{"formula": "CoPt2Ni", "sg": "I-4m2", "xc": "EAM (force field)", "elastic stiffness c44 [GPa]": 86.60, "Poisson's ratio (Voigt–Reuss–Hill average)": 0.380, "polycrystalline longitudinal sound velocity [km s⁻¹]": 4.316, "polycrystalline transverse sound velocity [km s⁻¹]": 1.900, "Debye temperature derived from elastic moduli [K]": 273.3}
{"formula": "WMo2ReS8", "sg": "Cm, No. 8", "case": "-4.5% [010] uniaxial strain", "xc": "GFN1-xTB (tight binding)", "remark": "doubtful: it relaxed to a cell whose proportions differ from the given one's by over 8%", "average DOS within approximately ±0.4 eV of the Fermi level [states/eV per atom]": 0.232, "strain energy [meV/atom]": 13.99, "tension-positive uniaxial stress [GPa]": -5.417}
{"formula": "CaZn3O4", "sg": "C2/m, No. 12", "xc": "DFT-LDA", "effective mass of electrons [m_0]": 0.24}
{"formula": "CdZnO2", "sg": "Cm", "case": "Cm order with 50% unlike pairs", "xc": "DFT-LDA", "remark": "doubtful: it includes the strain energy of another functional's geometry", "relative energy vs. the Cm ordering with 58% heteroatomic pairs [meV/atom]": 22.28}